crystal, space group, system, functional, mean NN distance [Å], extent of the slab's atomic coordinates along the surface normal [Å], separation of the closest pair of atoms [Å]
tetragonal CuAl3, No. 123, "(1 1 0) face, 7.9-Å-thick slab", GGA-PBEsol, 2.593, 6.159, 2.475